Computed values

| Formula | Symmetry | Case | Functional | Result |
|---|---|---|---|---|
| monoclinic Ba2Au2Zn | C2/m, no. 12 | +1.6% biaxial strain in (001), no Poisson relaxation | PET-OMAD-S (machine-learned potential) | energy relative to the unstrained structure 3.662 meV atom⁻¹; average in-plane normal stress (+ tensile, − compressive) 1.225 GPa |
| triclinic C4H9NO2Se | P-1, no. 2 | +1% strain applied along the [010] axis | r2SCAN+D3(BJ) | energy relative to the unstrained structure 0.139 meV atom⁻¹; tension-positive uniaxial stress 0.462 GPa |
| monoclinic YAlCl6 | C2, no. 5 | +2% (001) biaxial strain | rev-vdW-DF2 | energy relative to the unstrained structure 2.984 meV atom⁻¹; average in-plane normal stress (+ tensile, − compressive) 1.144 GPa |
| NaZn4As3 | R-3m | +1.6% uniaxial strain along [11-20], other dimensions held | r2SCAN | energy relative to the unstrained structure 1.778 meV atom⁻¹; tension-positive uniaxial stress 1.924 GPa |